| formula | symmetry | method | modulus of rigidity [GPa] | E-modulus [GPa] |
|---|---|---|---|---|
| Pd4PbGeAs2 | Imm2 | r2SCAN+rVV10 | 32 | 88 |